LaRhP (I41md), element: H by DFT (r2SCAN) → average binding energy of inserted H 0.34 eV
PuMgNi₄ (F4̄3m, cubic), element: H by DFT (r2SCAN) → average binding energy of inserted H 0.20 eV
RhAcN (P42/mmc), element: H by DFT (r2SCAN) → average binding energy of inserted H 0.34 eV